| compound | space group | case | theory | remark | result |
|---|---|---|---|---|---|
| free-standing α-Ga2O3(11-20) slab (corundum, R-3c) with 3 cation layers | - | clean slab, indexed to a 5.0 × 5.0 × 13.4 Å bulk cell | r2SCAN on r2SCAN+rVV10 geometries | not checked against measurements | energy of the crystal that it was cut from relative to the bulk β (C2/m) phase 28.6 meV per cation |
| amorphous Si3N4 with 4.3×10¹⁴ cm⁻² NH2 and 4.3×10¹⁴ cm⁻² NH | - | reaction Ru(chd)(CO)3 → Ru(chd)(CO)2* + CO (Ru(chd)(CO)3 = tricarbonyl(1,3-cyclohexadiene)ruthenium), simulation cell cross-section 1.16 nm² | ωB97M-V//r2SCAN+rVV10 | not checked against measurements; its edge-sharing tetrahedra may be unusually reactive; one patch of a glass that a learned potential made; the slab has a lower form | reaction energy with the products still adsorbed, referenced to the separated reactants -0.01 eV; ΔE_rxn (separated reactants → separated products) 0.18 eV; byproduct desorption energy, E_des 0.19 eV |
| amorphous Ga-Zn oxide (Ga:Zn = 1:1) | - | O atom (neighbours Ga at 1.90 Å (which has 3 O), Ga at 1.90 Å (5 O), Ga at 1.91 Å (4 O); H at 2.21 Å; 1.67 Å from the defect) at an O vacancy holding one H (charge -1; as H on metal; the missing O was bonded to 3 Ga; nearest metals Ga at 1.8 Å, Ga at 1.9 Å, Ga at 2.3 Å, Zn at 3.1 Å and Zn at 3.2 Å) | r2SCAN | not checked against measurements; a learned potential made the glass; metals trap two of the electrons, and in HSE06 such forms are almost never as stable as charge +1; without the cell's charged background, about 0.2 eV higher per unit of positive charge; with the core hole its sign may differ | ΔE_B(O 1s, initial state) with respect to the pristine-film O average -0.09 eV; ΔE_B(O 1s, initial state) with respect to the same site in the defect-free cell -0.75 eV |
| amorphous Ta2O5 film surface with an areal OH density of 4.7/nm² | - | reaction MoCl5 → MoCl4* + Cl* at a full inhibitor layer of acetic acid (bound by AcOH + OH* → C2H3O2* + H2O; 3.9 per nm²), 10 Pa gas pressure, 1.27 nm² cell | transition-state theory on r2SCAN+rVV10 | not checked against measurements; a lower path may exist; from a constrained structure, not a true saddle; one patch of a glass that a learned potential made; the product can fall back, so it assumes a further step that takes 1 s; the reference layer relaxed to a lower form; the slab has a lower form; the top may be a constrained point on the way into the layer; with estimated vibrations | log10(r_net / s⁻¹) per site at 250 °C, competing reactions neglected -6.4; log10(r_net / s⁻¹) per site at 400 °C, competing reactions neglected -7.7; log10(r_net / s⁻¹) per site at 550 °C, competing reactions neglected -8.7 |
| amorphous InGaZnO4 (cooled at 3 K/ps) | - | O atom (of a hydroxyl; neighbours Zn at 1.97 Å (which has 4 O), Zn at 2.05 Å (4 O), In at 2.23 Å (6 O); H at 0.988 Å; 0.99 Å from the defect) at interstitial H (charge +1; as a hydroxyl; nearest metals In at 2.3 Å, Zn at 2.4 Å, Zn at 2.4 Å, Ga at 2.7 Å and In at 2.8 Å) | r2SCAN ΔSCF | a learned potential made the glass; includes a lasting rearrangement of the glass; without the cell's charged background, about 0.2 eV higher per unit of positive charge | O 1s core-level shift (CLS) from the mean O binding energy in the pristine film 1.22 eV |
| amorphous SiO2 with 4.1 OH per nm² | - | reaction MoOF4 → MoOF3* + F* at a full inhibitor layer of acetic acid (bound by AcOH + OH* → C2H3O2* + H2O; 3.4 per nm²), less one molecule per cell,, 1.45 nm² cell, gas at 10 Pa | transition-state theory on HSE06-D3(BJ)//r2SCAN+rVV10 | not checked against measurements; one patch of a glass that a learned potential made; the product can fall back, so it assumes a further step that takes 1 s; the slab has a lower form; with estimated vibrations | log10(r_net / s⁻¹) per site at 250 °C, competing reactions neglected -15.3; log10(r_net / s⁻¹) per site at 400 °C, competing reactions neglected -15.0; log10(r_net / s⁻¹) per site at 550 °C, competing reactions neglected -14.8 |
| rutile (001) TiO2/HfO2 SL | - | 1 and 1 cation planes in turn, stress-free, space group Cmm2, the ideal rutile cell's axes a ≤ b | r2SCAN+rVV10 | not checked against measurements; undoped rutile TiO2 comes out much too soft | mean Ti polar displacement ⟨u_a⟩ 0.000 angstrom; b component of the average Ti polar displacement 0.000 angstrom; mean polar displacement Δ_Ti along c 0.209 angstrom |
| the gas-phase dissociative ionization e⁻ + La(NH2) → La⁺ + NH2 + 2 e⁻ | - | - | B2GP-PLYP-D3(BJ)//ωB97X-D3(BJ) | not checked against measurements; an atom's spin-orbit lowering may be too small | 0 K thermochemical limit for the reaction 9.68 eV |
| Y-doped wurtzite GaN with Y on 33.3% of cation sites | - | (0001) thin film, in-plane biaxial strain -2%, one Ga32Y16N48 quasirandom supercell, homogeneous ferroelectric switching along the path through the planar h-BN-like configuration | r2SCAN+rVV10 | - | c-axis spontaneous polarization, half the polarization change on switching 116.9 μC/cm²; mean anion–cation relative displacement 1.294 angstrom; effective charge per anion over the polarization reversal path -2.93 e |
| Re on free-standing graphene with an N_4 divacancy (N substituting rim carbons) | - | adsorbed state, relaxed | r2SCAN+rVV10 | - | QTAIM charge of Re 1.58 e; local magnetic moment on the Re atom from Hirshfeld partitioning 2.64 Bohr magnetons; total magnetization 3 Bohr magnetons; minimum Re–N distance 1.98 angstrom |
| removal of a neutral OH fragment from SiOCl(OH)⁺ in vacuum to leave SiOCl⁺ | - | - | ωB97M-V//ωB97X-D3(BJ) | not checked against measurements | dissociation energy at 0 K 4.03 eV |
| W(110) with adsorbed SiH3Cl | - | - | rev-vdW-DF2 | this method missed its lab check; some starts fell apart, so it may be short-lived | adsorption energy ΔE_ads (exothermic negative) -2.74 eV; energy of formation from SiH4(g), HCl(g) and H2(g) -3.49 eV |
| protolytic elimination of CH3CHCH2 from Ir(CH2CHCH2)(CO)3 + CH3OH to form Ir(CH3O)(CO)3 in the gas phase | - | - | PBE0-D3(BJ)//ωB97X-D3(BJ) | the same calculation in ωB97M-V missed its lab check on activation energies | Δ‡H at 298 K (singlet PES, referenced to separated reactants) 66.9 kJ mol⁻¹ |
| clean copper (111) surface | - | reaction Hf(NMe2)4 → Hf(NMe2)3* + NMe2* (Hf(NMe2)4 = tetrakis(dimethylamido)hafnium) at a full inhibitor layer of butylamine (bound by BuNH2 → C4H10N* + ½ H2; 6.1 per nm²), less one molecule per cell,, 10 Pa gas pressure, 1.48 nm² cell | transition-state theory on r2SCAN+rVV10 | not checked against measurements; a surface atom is drawn up, over an unknown barrier; from a constrained structure, not a true saddle; the final products' energy is unknown; the inhibitors move aside, over an unknown barrier; with estimated vibrations | log10(r_net / s⁻¹) per site at 150 °C, competing reactions neglected -46.7; log10(r_net / s⁻¹) per site at 250 °C, competing reactions neglected -38.8; log10(r_net / s⁻¹) per site at 350 °C, competing reactions neglected -33.4 |
| the gas-phase dissociative ionization e⁻ + SiH3(OtBu) → SiH2(OtBu) + H⁺ + 2 e⁻ | - | - | CCSD(T)//ωB97X-D3(BJ) | not checked against measurements | 0 K thermochemical limit for the reaction 17.53 eV |
| As_Rh in the first atomic plane of stepped Rh(211) | - | - | r2SCAN+rVV10 on rescaled rev-vdW-DF2 geometries | the same calculation in rev-vdW-DF2 missed its lab check on pure metals; the slab may have a lower magnetic state | substitution energy of As for Rh (As referenced to gas-phase AsH3 minus 3/2 H2, Rh to solid Rh) -3.17 eV; segregation energy relative to the equivalent site 4.5 Å below the surface (negative if this site is favored) -2.54 eV |
| Ir | Fm-3m | free-standing 1.78 nm thick (111) film, 8 atomic layers, with 7.8 N atoms/nm² adsorbed in an ordered layer on the top face, 300 K, current along [1-21] | RPBE on rescaled r2SCAN geometries | not checked against measurements | ballistic Landauer conductance per width 33.6 G₀/nm; Sharvin conductance per unit cross section G_Sh/A 1.45 ×10¹⁵ S/m²; ballistic conductance per unit area normalised by its bulk value 0.734; electrical conductivity normalized to the bulk value for the same constant relaxation time 0.546; ballistic conductance ratio G/G_clean (same crystallographic direction) 0.885 |
| R3m InGaZnO4 with 11.1% of the Ga atoms replaced by Ta (1.4×10²¹ cm⁻³) | - | Ga and Zn on separate crystal planes, periodically arranged neutral dopants, cell fixed to the undoped r2SCAN one, spin-orbit interaction omitted | LAK on r2SCAN geometries | not checked against measurements | dopant-induced VB edge shift (host-core reference) -0.108 eV; spectral weight retained by the valence band edge 91 %; Ta character of the VBM 0.2 %; ΔE_CBM (doped minus undoped, host cores aligned) -0.010 eV; spectral weight P_Km(k) of the conduction band edge state 99 %; atom-projected weight of Ta at the conduction band edge E_C 1.2 % |
| Al2O3 in the amorphous state | - | reaction Al-O + HBr → Al-Br + H-O of one molecule with one Al-O bond, single typical site: bond length 1.74 Å, Al under attack with 4 O neighbors, departing O with 3 Al neighbors and angles to the bond of 114° and 116° | PBE0-D3(BJ) on r2SCAN+rVV10 geometries | barely checked against measurements; a learned potential made the glass; other bonds change too; probably about 0.2 eV too low, to judge by coupled cluster on molecules; the search is unsure in glasses with a metal; the highest of 2 saddles; the attacked bond doesn't fully break; a higher saddle may lie on the way; the search may have missed a lower form | reaction barrier measured from the free molecule and the empty glass 2.55 eV |
| Hf0.5Zr0.5O2 (polar orthorhombic, No. 29) doped with Sc on 6.25% of cation sites and F on 3.12% of anion sites | - | no applied stress, Hf15Zr15Sc2O62F2 quasirandom supercell (one configuration), homogeneous reversal via polar-spacer layer interchange | HSE06 on r2SCAN+rVV10 geometries | another path to the same state is lower | computed band gap (at the transition state) 6.22 eV |
| adsorbate-free Mo(110) | - | C atom (bonded to H and 2 N, and to Mo of the surface) of intact adsorbed imidazole, adsorbed at a surface density of 0.89 × 10¹⁴ per cm² | PBEsol ΔSCF on r2SCAN+rVV10 geometries | not checked against measurements | core-level C 1s binding-energy shift (relative to C bonded to H and 2 N in gaseous imidazole, after adding the adsorbate-free surface's work function) -1.89 eV |
| polar orthorhombic (Pca21) HfO2 with Dy on 12.5% of the cation sites and compensating vacancies on 3.12% of the O sites | - | stress-free, one quasi-random Hf28Dy4O62 cell, uniform polarization reversal with the polar and spacer layers swapping roles | LDA | the same calculation in r2SCAN+rVV10 missed its lab check; real films switch at far lower fields | E_c,int from the path's maximum slope, forward direction 8.2 MV/cm; E_c (intrinsic, max. path slope, backward) 3.0 MV/cm |
| gas-phase addition of NH3 to OsO4 to form OsO3(NH2)(OH) | - | - | ωB97X-D3(BJ) | - | hydrogen–nitrogen distance across the broken bond in the product 3.17 angstrom; Mayer bond order between the formerly bonded H and N atoms in the product 0.00; length of the newly formed Os–N bond in the product 1.92 angstrom; Mayer bond order of the new Os-N bond in the product 1.13; length of the newly formed H–O bond in the product 0.97 angstrom; Mayer bond order of the new H-O bond in the product 0.95 |
| reaction AlH3(N(CH3)3)* → AlH3* + N(CH3)3* on Al/Ni-terminated NiAl(110) precovered with 6.4 Cl per nm² | - | cell cross-section 0.94 nm^2 | harmonic transition-state theory on rev-vdW-DF2 | this method missed its lab check on clean surfaces' barriers; the search may have missed a lower arrangement of the layer; only an estimate, as no saddle converged; may be too fast, as any rise to the separated fragments isn't counted | log10 of the unblocked reaction probability per gas-surface encounter at 300 °C (no blocking by the layer) 0.0 |